A surface F atom (bonded to 2 Hf; 0.2 Å below the adsorbate-free surface's top heavy atom; one of 3 alike) beside intact adsorbed SiH(NMe2)3 on monoclinic HfO2 (-111) surface after fluorination (18.3 × 10¹⁴ F atoms/cm²) (surface coverage 0.76 nm⁻²) was studied in HSE06 ΔSCF on r2SCAN+rVV10 geometries (remark: its lab check passed, but had no case like this; the surface is metastable, as it has a lower form; a bond of the surface opens), where its F 1s core-level binding energy (CLBE, from the surface's pre-adsorption vacuum level, aligned to one measured peak) equals 692.87 eV.